Simulation summary

Calculations on a C atom (in a molecule with no bond to the surface; bonded to 3 H and Si; one of 2 alike) of intact adsorbed SiMe2(NMe2)2 on amorphous Si₃N₄ with areal densities of 4.3 × 10¹⁴ NH₂/cm² and 4.3 × 10¹⁴ NH/cm² (θ = 0.86 nm⁻²) with PBEsol ΔSCF on r²SCAN+rVV10 geometries (remark: not checked against measurements; one small patch, and a learned potential made the glass; the surface is metastable, as it has a lower form) yield a C 1s CLS (ref.: C bonded to 3 H and 1 Si in BDMADMS gas) of -0.61 eV.
Calculations on Cu on Y's site in cubic Y2O3 in Ia-3 (charge 0, spin 1, on the Y site with 6 O at a mean 2.28 Å, about S6 symmetry, nucleus: Y with 6 O at 2.25 to 2.32 Å, 3.44 Å from the atom with the most spin, mean of 6 alike) with PBEsol on HSE06 geometries (remark: hardly checked against measurements for such a metal; the isotropic part lacks core polarization) yield a ⁸⁹Y isotropic hyperfine coupling constant of 0.96 MHz and a ⁸⁹Y uniaxial hyperfine constant (A∥ − a_iso)/2 of -0.13 MHz.
Calculations on an O atom (bonded to 3 Al at 1.87 to 1.93 Å and 1 Ti at 2.20 Å; bonded to the added Al; 2.1 Å into the amorphous Al2O3 from the electrode's outer plane) at Al on N's site (2.1 Å into the amorphous Al2O3 from the electrode's outer plane) in a stack of amorphous Al₂O₃ layer between (001)-oriented TiN electrodes with an additional 5.2 oxygen atoms per square nanometre with r²SCAN ΔSCF (remark: atoms' shifts narrowly missed their lab check; one small model of the interface; the stack has a lower, rebuilt form; includes a wider rearrangement of the stack; atoms move off their sites; the shift's zero is unsure by a few tenths of an eV) yield a ΔE_B(O 1s) relative to the mean E_B 3 to 5.5 Å from the metal in amorphous Al₂O₃ without the defect of 1.22 eV.
Calculations on P42/nmc tetragonal ZrO₂ containing 3.12% magnesium and 3.12% molybdenum on the metal sites (unstressed, disorder represented by a single Zr₃₀MgMoO₆₄ quasirandom cell) with r²SCAN+rVV10 (remark: this method missed its lab check) yield an energy difference from the polar Pca2_1 phase, E − E(Pca2_1) of 8.5 meV per formula unit.
Calculations on an O vacancy (charge +2; 1.0 Å into the amorphous Al2O3 from the interface; nearest its centre are O at 2.1 Å, Al at 2.2 Å and Al at 2.2 Å) in a stack of non-crystalline Al₂O₃ on the (2̄01) plane of beta-phase Ga₂O₃ with PBEsol on HSE06 geometries (remark: atoms' shifts narrowly missed their lab check; one small model of the interface; the glass has partly ordered) yield a change in Al 2p binding energy on introducing the defect (initial-state model, single atom, lower in value of 2 kinds of site 2.8 Å from the defect centre) of 0.66 eV, an initial-state Al 2p core-level shift (CLS) in binding energy due to the defect for a single atom at 2.8 Å from its centre (higher in value of 2 inequivalent sites there) of 0.76 eV, a change in O 1s binding energy on introducing the defect (initial-state model, single atom, lower in value of 2 kinds of site 2.8 Å from the defect centre) of 0.43 eV, an initial-state O 1s core-level shift (CLS) in binding energy due to the defect for a single atom at 2.8 Å from its centre (higher in value of 2 inequivalent sites there) of 1.12 eV, a defect-induced initial-state O 1s core-level shift for one atom 2.9 Å from the defect center of 0.82 eV and a defect-induced initial-state O 1s core-level shift for one atom 3.1 Å from the defect center of -0.03 eV.
With r²SCAN + T-matrix and Boltzmann transport, we obtain for Nb on In's site in zinc-blende InAs in F-43m (charge +1, 1 unpaired electron, no free-carrier scattering, 1e20 defects/cm³) (remark: this method missed its lab check on dopants that give free carriers; leaves out scattering by the defect's spin or reorientation; the host's gap nearly or wholly closes in this functional; sensitive to a small gap between the defect's levels) a κ_L (300 K, defect mass perturbation only) of 23.4 W/(m K).
Calculations on the reactant complex of the gas-phase ligand exchange Ru(acac)2(CO)2 + AlH3 → RuH(acac)(CO)2 + AlH2(acac) (singlet; acac: acetylacetonate) with ωB97X-D3(BJ) yield a ΔS with respect to the free reactants at 298 K and 1 bar of -157.6 J/(mol K) and a Hirshfeld charge of the first reactant fragment of 0.34 e.
With DFT-PBEsol, we obtain for N:HfO₂ (antipolar Pbca, N on 3.12% of anion sites, compensating V_O on 1.56% of O sites) (in its most stable orientation for a coherent match to the (001) plane of the polar polymorph under -2% biaxial strain, Hf₃₂O₆₁N₂ supercell) (remark: not checked against measurements) a min(a_pc, b_pc, c_pc) of 4.919 angstrom, a median of the three pseudocubic lattice parameters of 5.120 angstrom and a longest pseudocubic axis of 5.229 angstrom.
With HISS, we obtain for a Ga vacancy with added 3 H near the interface of SiO2 on the polar faces of GaN (distance from interface 1 3.3 Å, within GaN, (0001) Ga-face in contact with SiO₂) (remark: one site in one model; not checked against measurements) a total binding energy with respect to 3 isolated H atoms (positive = stable), with the charge state held at 0 of 14.15 eV, a binding energy relative to 3 free H atoms (positive if bound), Fermi level at mid-gap of GaN of 13.63 eV and an E_b relative to 3 isolated H atoms (E_b > 0 if bound), E_F at the conduction band minimum of GaN of 8.31 eV.
Calculations on Al(CH₃)₂F at Al-terminated ZrAl₃(110) (D0₂₃ phase) with detailed balance with unit sticking on RPBE//rev-vdW-DF2 (remark: the same calculation in rev-vdW-DF2 missed its lab check on binding energies; some starts fell apart, so it may be short-lived) yield a log10 of the desorption rate constant in s⁻¹ at 200 °C of 10.6, a log10 of the desorption rate constant in s⁻¹ at 300 °C of 11.9 and a log10 of the desorption rate constant in s⁻¹ at 400 °C of 12.8.
With r²SCAN+rVV10, we obtain for Ge:Hf₀.₇₅Zr₀.₂₅O₂ in the antipolar Pbca phase, 3.12 cation% Ge (unstressed, disorder represented by a single Hf₂₃Zr₈GeO₆₄ quasirandom cell) an effective coordination number of oxygen of 3.4 and a mean bond distance of O to its bonded neighbours of 2.127 angstrom.
With r²SCAN on r²SCAN+rVV10 geometries, we obtain for γ-InSe (R3m) with 6.25 at.% of the In sublattice occupied by Cd (1.1×10^21 cm^-3) (bulk, neutral dopants in a periodic supercell, site with 3 Se and 1 In neighbors below the layer midplane (along z), pristine r2SCAN+rVV10 lattice constants, 3m site symmetry, SOC neglected) (remark: the same calculation in HSE06 missed its lab check; another form is close in energy, and other methods may prefer it; the mass is rough, as the band is strongly mixed) a m*_opt (holes) of 0.701 mₑ and an unscreened plasma frequency of 1.44 eV.
Calculations on the fluorine–carbon complex (F_O–C_O) in m-zirconia (charge 0, spin 1/2, on the O site with 4 Zr at a mean 2.21 Å and the O site with 3 Zr at a mean 2.09 Å, about C1 symmetry, nucleus: Zr with 6 O at 2.07 to 2.33 Å and 1 C at 2.20 Å, 2.2 Å from the atom with the most spin) with PBEsol on HSE06 geometries (remark: this charge is never the stable one; the isotropic part is numerically unsure by about 3 MHz; the isotropic part lacks core polarization) yield a ⁹¹Zr Fermi contact term A_iso of -8.90 MHz.
Calculations on an N vacancy with added 2 F near the interface of Al2O3 on GaN(0001) (0.9 Å into the GaN from interface 2, the N face, (000-1), of GaN against Al2O3) with DFT-r2SCAN (remark: one site in one model; a lower state of another sort isn't counted; includes a wider rearrangement of the stack; its depth differs with its charge; not checked against measurements) yield an E_b(2 F), free-atom reference, positive if bound, E_F at E_V(GaN) of 9.00 eV.
Calculations on a Zn atom (bonded to 4 O and 1 H; to 4 O without the defect; 1.87 Å from the defect) at an O vacancy holding one H (charge -1; as H on metal; the missing O was bonded to 2 Ga and 1 Zn; nearest metals Ga at 1.7 Å, Zn at 1.9 Å, Ga at 2.5 Å, Zn at 3.2 Å and Ga at 3.3 Å) in amorphous InGaZnO_x (In/Ga/Zn molar ratio 1/3/6) with HSE06 on r²SCAN geometries (remark: such values missed their lab check; a learned potential made the glass; it may ionize in a larger cell; metals trap two of the electrons, and in HSE06 such forms are almost never as stable as charge +1) yield a ⁶⁷Zn quadrupole coupling constant (C_Q) of -26.0 MHz.
Calculations on an ordered monolayer of the phosphonic acid C11H23O3P (R-PO(OH)2 → RPO3H* + ½ H2, R = undec-10-enyl) on clean Ag(111) with r²SCAN+rVV10 on rev-vdW-DF2 geometries (remark: this kind of calculation missed its lab check) yield a packing density with the lowest energy per molecule among 3.47, 3.97 and 4.63 of 3.97 molecules/nm².
Calculations on the yttrium–fluorine complex (Y_Hf–F_O) in ferroelectric orthorhombic hafnium oxide (most stable configuration of each charge state) with DFT-HSE06 (remark: not checked against measurements) yield a donor level (+1/0) above E_v of 0.44 eV, a ∂(ε(+1/0) − E_VBM)/∂P of -5 meV/GPa and a pressure derivative of the (+1/0) level depth below the conduction-band minimum of 14 meV/GPa.
With DFT-r2SCAN, we obtain for bulk SiGe (F-43m) in which Se substitutes for 6.25% of the Ge (N_Se = 1.5×10²¹ cm⁻³) (ordered alloy, periodic dopants in charge state q = 0, undoped lattice parameters from r2SCAN, w/o SOC) (remark: not checked against measurements; its carriers are neither clearly free nor bound; the conduction band edge is ill-defined) an E(lowest split CBM level, doped) − E_CBM(undoped) of -0.341 eV, a spectral weight of the lowest level of the split conduction band edge of 64 %, a conduction band edge shift ΔE_c on doping (second-lowest split level) of 0.257 eV and a spectral weight carried by the second-lowest level arising from the conduction-band-edge splitting of 31 %.
Calculations on the aqueous cleavage of the Si-O bond of SiF3-OAl(OH)3⁻ (a cluster model of a silicate of Al) by water (neat H₂O, associative path, 3 added explicit H₂O) with r²SCAN-D4/SMD//B3LYP-D4 (remark: this method missed its lab check; in ωB97M-V/SMD it lies below a neighboring minimum, so is no barrier from that side; includes the metal's uptake of water; the metal may hold too few waters; forms with a further bridge, which can be much lower, were left out) yield a TS5 Gibbs free energy w.r.t. reactants at infinite separation (H transfer, 25 °C) of 18.9 kJ mol⁻¹.
Calculations on an ordered monolayer of the amine C8H19N (R-NH2 → RNH2*, R = octyl) on uncoated rutile-phase SnO₂(110) (areal density 2.33 nm⁻², 1-molecule supercell) with BEEF-vdW on rev-vdW-DF2 geometries (remark: this kind of calculation missed its lab check; sensitive to the slab's thickness; such changes were mostly too negative) yield a surface-dipole contribution to the work function change on coating (vacuum-level step, no band bending) of -2.18 eV.
Calculations on osmium diffusing by the vacancy mechanism in niobium carbide in Fm3̄m, No. 225 (substitutional on the Nb site, paired with V_Nb) with DFT-r2SCAN (remark: not checked against measurements) yield an impurity–vacancy binding energy (positive if attractive) of 0.31 eV.
Calculations on an O atom (bonded to 4 In at 2.12 to 2.26 Å) in amorphous InGaZnO_x (In/Ga/Zn molar ratio 2/1/3) (quenched sample no. 7, free of defects) with DFT-r2SCAN (remark: such values missed their lab check; a learned potential made the glass) yield a ¹⁷O C_Q of 2.01 MHz and a quadrupolar asymmetry parameter η_Q of 0.44.
Calculations on SiH₃Cl* → SiH₃* + Cl* on Ru/Si-terminated CsCl-type RuSi(110) with 12.3 F/nm² preadsorbed (0.97 nm² of surface per periodic cell) with rev-vdW-DF2 (remark: not checked against measurements; the surface itself rearranges; the layer rearranges into a lower form than its reference; an adsorbed state may be short-lived; it may split as it lands; the layer has a lower arrangement that the search missed; may include a further rebuilding of the surface) yield a reaction energy with each species adsorbed separately of 0.33 eV.
Calculations on the conversion of adsorbed BH₃ to adsorbed BH₂ plus adsorbed hydrogen on Rh(111) covered beforehand by 1.3 hfac per nm² (1.57 nm² cell, hfac: hexafluoroacetylacetonate) with harmonic transition-state theory on optB88-vdW//rev-vdW-DF2 (remark: the same calculation in rev-vdW-DF2 missed its lab check on clean surfaces' barriers; any barrier to entering the layer is left out) yield a log10 of the reactive sticking probability at 300 °C, assuming no blocking by the layer of 0.0.
Calculations on tin substituting for zinc near the interface of amorphous Al₂O₃ on amorphous InGaZn₄O₇ (0.3 Å from interface 2 in a-Al₂O₃, coordinated by 3 O) with DFT-HSE06 (remark: one site in one model; this method missed its lab check) yield a 119Sn isotropic hyperfine interaction at the main spin-bearing atom, charge state +1 of -19459.0 MHz.
Calculations on the Si-O bond-breaking step in wet etching of SiO₂ (modeled by the SiF₃-OSi(OH)₃ cluster) by liquid water (neat H₂O, associative path, 2 added explicit H₂O) with r²SCAN-D4/SMD//B3LYP-D4 (remark: this method missed its lab check) yield a Gibbs free energy of the reactant complex relative to the separated reactants at 25 °C of 3.7 kJ mol⁻¹, a Gibbs free energy of the first transition state (Si-O bond formation) relative to the separated reactants at 25 °C of 15.9 kJ mol⁻¹, a Gibbs energy change from the separated reactants to the first intermediate (adduct) at 25 °C of -1.1 kJ mol⁻¹, a ΔG of TS2 vs. separated reactants (H transfer, 25 °C) of -0.9 kJ mol⁻¹, a Gibbs free energy of the second intermediate (adduct) relative to the separated reactants at 25 °C of -0.3 kJ mol⁻¹ and a free energy of the H-transfer transition state TS3 relative to the isolated reactants at 25 °C of 17.8 kJ mol⁻¹.
With harmonic transition-state theory on rev-vdW-DF2, we obtain for the dissociation of adsorbed SiI₂CH₃ to adsorbed CH₃ and SiI₂ on Sc/Si-terminated ScSi(010) (c < a < b setting) (remark: this method missed its lab check on barriers; only an estimate, as no saddle converged; a reactant or product has no intact minimum; further bonds break past the saddle) a log₁₀ of the forward rate constant k_f (s⁻¹) at 200 °C of 8.8, a log₁₀ of the forward rate constant k_f (s⁻¹) at 300 °C of 9.5 and a log₁₀ of the forward rate constant k_f (s⁻¹) at 400 °C of 10.0.
With r²SCAN+rVV10, we obtain for Ge dangling bond with two Ge and one O back bonds near the Ge(001)/GeO₂ interface (0.9 Å into the Ge from interface 1, total charge 0, reaction: among the atoms of Ge-H + HCl, a step that breaks Ge-H and O-H and forms Ge-Cl and H-H) (remark: one path at one site in one model; a more direct path may be much lower; not checked against measurements) a forward activation energy of 1.13 eV.
Calculations on a barium-for-aluminum substitution (Ba_Al) in Al₄Sb₃As in P4̄3m, No. 215 (chemically ordered alloy) with DFT-HSE06 yield a nearest-neighbor Ba-As distance (charge state +1) of 2.96 angstrom, an off-center distance of the Ba dopant, charge state +1 of 1.01 angstrom, a nearest-neighbor Ba-As distance (charge state 0) of 2.97 angstrom, an off-center distance of the Ba dopant, charge state 0 of 0.94 angstrom, a nearest-neighbor Ba-As distance (charge state -1) of 3.04 angstrom and an off-center distance of the Ba dopant, charge state -1 of 0.87 angstrom.
With harmonic transition-state theory on r²SCAN+rVV10//rev-vdW-DF2, we obtain for the reaction NiI* → Ni* + I* on Ni/Si-terminated NiSi(010) (axes b < a < c) (remark: the same calculation in rev-vdW-DF2 missed its lab check on barriers) a log₁₀ of the forward rate constant k_f (s⁻¹) at 200 °C of 9.4, a log₁₀ of the forward rate constant k_f (s⁻¹) at 300 °C of 9.9, a log₁₀ of the forward rate constant k_f (s⁻¹) at 400 °C of 10.3 and a base-10 logarithm of the per-site reverse rate constant in s⁻¹ at 300 °C and unit coverages of 11.0.
Calculations on HfN (100) surface, bare before adsorption, with 7.4 × 10¹⁴ F atoms/cm² adsorbed (simulation cell with a 0.81 nm² cross-section parallel to the surface) with r²SCAN+rVV10 (remark: r2SCAN+rVV10's magnetism here may be an artefact) yield a number of cleaved back bonds in the supercell of 0.
With PBEsol on rescaled r²SCAN geometries, we obtain for a free-standing [100] nanowire (d = 0.96 nm) of trimolybdenum silicide in Pm3̄n, No. 223 (24-atom Mo₁₈Si₆ repeat unit) (remark: this method missed its lab check on elements' work functions) a work function Φ of 4.35 eV.